Calculated properties

Task: estimate the r2SCAN ΔSCF on r2SCAN+rVV10 geometries result for a surface Cu atom (bonded to 7 Cu, and to Cl of the adsorbate; 0.1 Å above the adsorbate-free surface's top heavy atom; one of 2 alike) beside the adsorbed product of the step SiH2Cl2 → SiH2Cl* + Cl* on bare Cu(110) (coverage 0.93 per nm²) (remark: its lab check passed, but had no case like this; the product may have lower forms).
Answer: Cu 2p3/2 core-level binding energy (CLBE, Fermi-level reference, aligned to one measured peak) 932.38 eV, binding energy offset of the copper 2p3/2 photoemission peak from the substrate's own peak -0.42 eV, initial-state contribution to the substrate-referenced copper 2p3/2 binding-energy shift -0.58 eV and Cu 2p3/2 final-state shift vs. the substrate line 0.16 eV